Computed values

Cobalt incorporated on the ruthenium sublattice (Co_Ru) in LaRu2P2 [I4/mmm] (1 of 10 replaced) was studied in PBEsol, where its density of states within about 0.4 eV of the Fermi energy equals 0.521 states/eV per atom.
A neutral Ta vacancy in TaMo2CrN4 [P-6m2] (32-atom cell) was studied in LDA (remark: doubtful: the average over energy may be far from the value at the Fermi level itself, and can even change the other way), where its density of states within about 0.4 eV of the Fermi energy equals 0.547 states/eV per atom.
Within r2SCAN, gold incorporated on the rhodium sublattice (Au_Rh) in RuRhAl2 [P4/mmm] (doped with 12.5% gold) is found to have a density of states within about 0.4 eV of the Fermi energy of 0.283 states/eV per atom.
Within PBEsol, neutral nitrogen at an interstitial site (N_i) in Nb2CO [R-3m] (28-atom supercell) is found to have a density of states within about 0.4 eV of the Fermi energy of 0.318 states/eV per atom.
Within RPBE, nickel incorporated on the chromium sublattice (Ni_Cr) in VCr [Pm-3m] (1 of 16 replaced) is found to have a density of states within about 0.4 eV of the Fermi energy of 0.852 states/eV per atom.
Within rev-vdW-DF2, tetragonal WSi2 [I4/mmm] (ε_biaxial = -1.2%, strain plane (001)) is found to have a density of states within about 0.4 eV of the Fermi energy of 0.142 states/eV per atom.
Within r2SCAN, α-Ta is found to have a density of states within about 0.4 eV of the Fermi energy of 1.298 states/eV per atom.
Within LDA, Zr substituting for Ta (site 1 of 2) in Ta4NbVC4 [C2/m] (12.5% Zr) is found to have a density of states within about 0.4 eV of the Fermi energy of 0.342 states/eV per atom.